{"formula": "HZO", "sg": "#88", "xc": "r2SCAN", "remark": "doubtful", "harmonic mean of the directional hole effective masses [m_e]": 1.599}
{"formula": "sodium metasilicate", "sg": "#36", "case": "(010) in-plane biaxial strain of -1.2%", "xc": "GLLB-SC", "remark": "doubtful", "harmonic mean of the directional hole effective masses [m_e]": 3.520}
{"formula": "Al2B3N5", "sg": "R3m", "xc": "PBE", "harmonic mean of the directional hole effective masses [m_e]": 1.096}
{"formula": "hafnium titanate", "sg": "#115", "xc": "PBEsol", "remark": "doubtful", "harmonic mean of the directional hole effective masses [m_e]": 1.152}
{"formula": "TlI-type tin monosulfide", "xc": "rev-vdW-DF2", "harmonic mean of the directional hole effective masses [m_e]": 0.120, "experiment": "SnS (orthorhombic, Pnma): hole mass 0.95 m_e (density-of-states)"}
{"formula": "rhombohedral BTO", "case": "(10-10) in-plane biaxial strain of -1.6%", "xc": "PBE", "remark": "doubtful", "harmonic mean of the directional hole effective masses [m_e]": 1.237}
{"formula": "Mn2SiWO7", "sg": "#8", "xc": "PBEsol", "remark": "doubtful", "harmonic mean of the directional hole effective masses [m_e]": 2.872}
{"formula": "tin scandium tantalum oxide (Sn2ScTaO6)", "sg": "#123", "xc": "PBE", "remark": "doubtful", "harmonic mean of the directional hole effective masses [m_e]": 0.424}
{"formula": "Cd4S2TeSe", "sg": "Amm2", "xc": "r2SCAN", "harmonic mean of the directional hole effective masses [m_e]": 0.268, "E_rel (reference: Pm ordering, 46% unlike pairs) [meV atom⁻¹]": 13.92}
{"formula": "ScBN2", "sg": "#156", "case": "constrained to the InBN2 lattice", "xc": "r2SCAN", "harmonic mean of the directional hole effective masses [m_e]": 0.963}
{"formula": "HfZrSnSe6", "sg": "P3m1", "xc": "r²SCAN+D3(BJ)", "harmonic mean of the directional hole effective masses [m_e]": 0.303}
{"formula": "vanadyl arsenate", "sg": "#2", "xc": "LDA", "remark": "doubtful", "harmonic mean of the directional hole effective masses [m_e]": 7.321}
{"formula": "magnesium bismuth hydride (Mg3BiH3)", "sg": "#221", "xc": "PBEsol", "harmonic mean of the directional hole effective masses [m_e]": 0.541, "isotropic shear modulus μ (Hill approximation) [GPa]": 23.47, "Young's modulus (Voigt–Reuss–Hill average) [GPa]": 58.18, "C11 [GPa]": 83.21, "C12 [GPa]": 14.21}
{"formula": "magnesium oxide", "sg": "#136", "case": "uniaxially strained by -1% along [001]", "xc": "PBEsol", "harmonic mean of the directional hole effective masses [m_e]": 1.944, "strain energy Es [meV atom⁻¹]": 0.493, "σ_uniaxial (tensile > 0) [GPa]": -1.256}
{"formula": "NbVO5", "sg": "Cm", "case": "+1.5% biaxial strain in the (001) plane", "xc": "LAK", "harmonic mean of the directional hole effective masses [m_e]": 2.127}
{"formula": "scandium yttrium aluminum nitride (Sc3YAl2N6)", "sg": "#12", "xc": "PBEsol", "harmonic mean of the directional hole effective masses [m_e]": 0.356, "isotropic shear modulus μ (Hill approximation) [GPa]": 138.9, "Young's modulus (Voigt–Reuss–Hill average) [GPa]": 339.4}
{"formula": "Ga2AlPAs2", "sg": "#119", "xc": "LDA", "harmonic mean of the directional hole effective masses [m_e]": 0.134}
{"formula": "La3Si2N3O4", "sg": "I-4m2", "xc": "PBE", "harmonic mean of the directional hole effective masses [m_e]": 1.072}
{"formula": "magnesium cadmium zinc oxide (Mg2CdZnO4)", "sg": "#160", "xc": "WC", "harmonic mean of the directional hole effective masses [m_e]": 1.166}
{"formula": "scandium copper indium oxide (ScCu2InO4)", "sg": "#12", "xc": "PBEsol", "remark": "doubtful", "harmonic mean of the directional hole effective masses [m_e]": 3.298}
{"formula": "aluminum gallium nitride (AlGa2N3)", "sg": "#42", "xc": "optB88-vdW", "harmonic mean of the directional hole effective masses [m_e]": 1.039}
{"formula": "BaCaOS", "sg": "R3m", "xc": "PBE", "harmonic mean of the directional hole effective masses [m_e]": 0.699}
{"formula": "cubic perovskite yttrium orthoaluminate", "xc": "PBE", "harmonic mean of the directional hole effective masses [m_e]": 0.744}
{"formula": "MgZnSSe", "sg": "#25", "case": "+2% strain along [001], no Poisson relaxation", "xc": "GLLB-SC", "harmonic mean of the directional hole effective masses [m_e]": 0.507}